{"compound": "sudburyite (palladium monoantimonide)", "method": "r2SCAN", "density of states within about 0.2 eV of the Fermi level [states/eV per atom]": 0.412, "mean Fermi velocity [10⁵ m/s]": 8.701}
{"compound": "ZrSSe", "space_group": "P-3m1", "method": "PBE+D3(BJ)", "remark": "doubtful", "density of states within about 0.2 eV of the Fermi level [states/eV per atom]": 0.225}
{"compound": "Nb4C2PS", "space_group": "P-6m2", "system": "-2.4% biaxial strain in the (0001) plane", "method": "PBE", "density of states within about 0.2 eV of the Fermi level [states/eV per atom]": 0.418, "energy relative to the unstrained cell [meV/atom]": 14.43, "mean in-plane stress, positive in tension [GPa]": -7.038}
{"compound": "Tl3Hf4", "space_group": "P6/mmm", "method": "PBEsol", "density of states within about 0.2 eV of the Fermi level [states/eV per atom]": 0.284}